Computed values

Task: estimate the ωB97M-V//ωB97X-D3(BJ) result for the precursor complex in the gas-phase ligand metathesis of IrCl3 with BH3 giving IrHCl2 and BH2Cl (spin multiplicity 3) (remark: not checked against measurements; strong spin-orbit coupling is left out).
Answer: enthalpy at 298 K relative to the separated reactants -112.1 kJ/mol